Calculated properties

a 4-layer stack of MoS2 in AbA BcB AbA BaB stacking (sites lettered from the bottom, anions in capitals) was studied in rev-vdW-DF2 (remark: not checked against measurements; this method probably binds layers somewhat too strongly), where its interlayer E<sub>bind</sub> (per interface) equals 22.69 meV/Å^2.

Within rev-vdW-DF2, multilayer WS<sub>2</sub> with 4 layers ordered AbA, BcB, AbA, BaB from the bottom up (stacking sequence read from the bottom up, capital letters denote anions) (remark: not checked against measurements; this method probably binds layers somewhat too strongly) is found to have an interlayer E<sub>bind</sub> (per interface) of 22.61 meV/Å^2.

Within rev-vdW-DF2, a 6-layer stack of BN in Ab Bc Ca Ab Bc Ca stacking (stacking sequence read from the bottom up, capital letters denote anions) (remark: not checked against measurements; this method probably binds layers somewhat too strongly) is found to have an interlayer E<sub>bind</sub> (per interface) of 21.41 meV/Å^2.

Within rev-vdW-DF2, a 5-layer stack of H-MoTe2 in AbA CaC AbA BcB CaC stacking (stacking sequence read from the bottom up, capital letters denote anions) (remark: not checked against measurements; sensitive to the choice of valence shells) is found to have an interlayer E<sub>bind</sub> (per interface) of 22.83 meV/Å^2.

a 5-layer stack of WSe2 in AbA BcB CbC BaB AcA stacking (sites lettered from the bottom, anions in capitals) was studied in rev-vdW-DF2 (remark: not checked against measurements; sensitive to the choice of valence shells), where its interlayer E<sub>bind</sub> (per interface) equals 22.63 meV/Å^2.

Within rev-vdW-DF2, a WS<sub>2</sub>/MoS<sub>2</sub>/WS<sub>2</sub> trilayer with AbA CaC AcA stacking (bottom to top) (registry given bottom first, anions in caps, strained to a shared lattice constant a) (remark: not checked against measurements; this method probably binds layers somewhat too strongly) is found to have an interlayer E<sub>bind</sub> (per interface) of 22.66 meV/Å^2.

a 4-layer InSe stack with AbbA BccB AbbA BaaB stacking (stacking sequence read from the bottom up, capital letters denote anions) was studied in optB86b-vdW (remark: not checked against measurements; sensitive to the choice of valence shells), where its interlayer E<sub>bind</sub> (per interface) equals 18.72 meV/Å^2.

Within LDA, a bilayer of GaSe-type GaInSe2 (Se-Ga-In-Se from the bottom) on GaSe-type GaInSe2 (Se-In-Ga-Se from the bottom) sliding from AbbA BccB to AbbA CaaC stacking (stacking sequence read from the bottom up, capital letters denote anions) (remark: not checked against measurements; the LDA lacks long-range dispersion) is found to have an interlayer cohesive energy of 9.70 meV/Å^2.

a bilayer of WSiGeN4 (N-Si-N-W-N-Ge-N from the bottom) sliding from AbBcBbA BcCaCcB to AbBcBbA CaAbAaC stacking (stacking sequence read from the bottom up, capital letters denote anions) was studied in LDA (remark: not checked against measurements; the LDA lacks long-range dispersion), where its interlayer binding energy (in AbBcBbA CaAbAaC stacking) equals 10.65 meV/Å².

a bilayer of GaSe-type Ga2SeTe (Te-Ga-Ga-Se from the bottom) on GaSe-type Ga2SeTe (Se-Ga-Ga-Te from the bottom) sliding from AbbA BaaB to AbbA CbbC stacking (sites lettered from the bottom, anions in capitals) was studied in LDA (remark: not checked against measurements; the LDA lacks long-range dispersion), where its interlayer binding energy (in AbbA BaaB stacking) equals 10.43 meV/Å².

Within rev-vdW-DF2, single-layer BN stacked on polar single-layer CuInP<sub>2</sub>Se<sub>6</sub> (√7×√7 BN on the Cu-free side of the 1×1 polar layer, rotated 19°, polar layer strained to match and polarized away from the interface) (remark: not checked against measurements; sensitive to the choice of valence shells) is found to have an interlayer cohesive energy of 15.07 meV/Å^2 and a spacing of the atomic planes bounding the van der Waals gap of 3.450 Å.

a bilayer of GaSe-type Ga2SSe (Se-Ga-Ga-S from the bottom) on GaS sliding from AbbA BccB to AbbA CaaC stacking (registry given bottom first, anions in caps, strained to a shared lattice constant a) was studied in rev-vdW-DF2 (remark: not checked against measurements; sensitive to the choice of valence shells), where its interlayer binding energy (in AbbA CaaC stacking) equals 15.92 meV/Å², its sliding barrier (out of AbbA CaaC stacking) equals 14.39 meV per unit cell, its sliding barrier per area (out of AbbA CaaC stacking) equals 1.251 meV/Å², its sliding barrier (out of AbbA BccB stacking) equals 11.23 meV per unit cell and its peak interlayer shear stress (out of AbbA CaaC stacking) equals 290 MPa.

single-layer SnS<sub>2</sub> stacked on polar single-layer CuGaP<sub>2</sub>Se<sub>6</sub> (√3×√3 SnS<sub>2</sub> on the Cu-free side of the 1×1 polar layer, rotated 30°, polar layer strained to match and polarized away from the interface) was studied in r2SCAN+rVV10 (remark: not checked against measurements), where its interlayer cohesive energy equals 15.70 meV/Å^2, its spacing of the atomic planes bounding the van der Waals gap equals 3.190 Å, its ΔV (vacuum above minus vacuum below) equals -0.454 V and its Δn<sub>e</sub> (polar layer → SnS<sub>2</sub>) equals 3.77 ×10¹² cm⁻².

Within optB86b-vdW, a parallel bilayer of WSi2N4 sliding from AbBcBbA BcCaCcB to AbBcBbA CaAbAaC stacking (at -2% biaxial strain, sites lettered from the bottom, anions in capitals) (remark: not checked against measurements; this method probably binds layers somewhat too strongly) is found to have an interlayer cohesive energy of 27.38 meV/Å^2, an activation energy for interlayer sliding of 9.99 meV per unit cell and a barrier height per unit area along the sliding path of 1.420 meV/Å^2.

Within LDA, a bilayer of boron phosphide on WSSe (S-W-Se from the bottom) sliding from AbA Bc to AbA Ca stacking (registry given bottom first, anions in caps, strained to a shared lattice constant a) (remark: not checked against measurements; the LDA lacks long-range dispersion) is found to have an interlayer binding energy (in AbA Bc stacking) of 13.77 meV/Å².

a bilayer of H-WSeTe (Te-W-Se from the bottom) on H-WSeTe (Se-W-Te from the bottom) sliding from AbA BcB to AbA CaC stacking (sites lettered from the bottom, anions in capitals) was studied in optB86b-vdW (remark: not checked against measurements; sensitive to the choice of valence shells), where its interlayer cohesive energy equals 24.35 meV/Å^2, its activation energy for interlayer sliding equals 16.82 meV per unit cell, its barrier height per unit area along the sliding path equals 1.670 meV/Å^2 and its theoretical shear strength for interlayer slip equals 430 MPa.

Within LDA, ZrSSe on ZrS<sub>2</sub> with the Se plane at the interface (Se-Zr-S upward), sliding from AbC AbC to AbC BcA stacking (registry given bottom first, anions in caps, strained to a shared lattice constant a) (remark: not checked against measurements; the LDA lacks long-range dispersion) is found to have a layer–layer binding energy E<sub>b</sub> in the AbC AbC stacking of 14.03 meV/Å^2.

Within rev-vdW-DF2, MoSe<sub>2</sub> (4 layers, AbA/BaB/AcA/CaC polytype) (stacking sequence read from the bottom up, capital letters denote anions) (remark: not checked against measurements; sensitive to the choice of valence shells) is found to have an interlayer E<sub>bind</sub> (per interface) of 22.86 meV/Å^2.

Within LDA, a bilayer of WSiGeN4 (N-Si-N-W-N-Ge-N from the bottom) on WSi2N4 sliding from AbBcBbA BcCaCcB to AbBcBbA CaAbAaC stacking (registry given bottom first, anions in caps, strained to a shared lattice constant a) (remark: not checked against measurements; the LDA lacks long-range dispersion) is found to have an interlayer binding energy (in AbBcBbA BcCaCcB stacking) of 9.92 meV/Å².

Within rev-vdW-DF2, a bilayer of H-MoSeTe (Te-Mo-Se from the bottom) on H-MoSeTe (Se-Mo-Te from the bottom) sliding from AbA BaB to AbA CbC stacking (stacking sequence read from the bottom up, capital letters denote anions) (remark: not checked against measurements; sensitive to the choice of valence shells) is found to have an interlayer binding energy (BE) for the stacking sequence AbA BaB of 24.19 meV/Å^2, a barrier height ΔE for sliding out of the AbA BaB registry of 51.05 meV per unit cell, a sliding barrier per unit area E<sub>b</sub>/A from AbA BaB stacking of 5.073 meV/Å^2, a sliding barrier height (initial stacking AbA CbC) of 0.76 meV per unit cell and an interlayer τ<sub>max</sub> (sliding from AbA BaB) of 906 MPa.

Within optB86b-vdW, a WSSe/WSSe bilayer whose lower layer has its Se side up and upper layer its Se side down (S-W-Se then Se-W-S from the bottom), sliding from AbA BcB to AbA CaC (biaxial strain of +2%, stacking sequence read from the bottom up, capital letters denote anions) (remark: not checked against measurements; sensitive to the choice of valence shells) is found to have an interlayer cohesive energy of 24.13 meV/Å^2, an activation energy for interlayer sliding of 15.30 meV per unit cell, a barrier height per unit area along the sliding path of 1.626 meV/Å^2 and a theoretical shear strength for interlayer slip of 433 MPa.

Within LDA, a 4-layer GaSe stack with AbbA BccB AbbA BaaB stacking (stacking sequence read from the bottom up, capital letters denote anions) (remark: not checked against measurements; the LDA lacks long-range dispersion) is found to have an interlayer E<sub>bind</sub> (per interface) of 8.85 meV/Å^2.

Within rev-vdW-DF2, single-layer GaS stacked on polar single-layer CuBiP<sub>2</sub>S<sub>6</sub> ((√3×√3)R30° on (1×1), polar layer strained to fit, with GaS on its Cu-bearing face and its dipole pointing toward that face) (remark: not checked against measurements; this method probably binds layers somewhat too strongly) is found to have an interlayer cohesive energy of 16.97 meV/Å^2.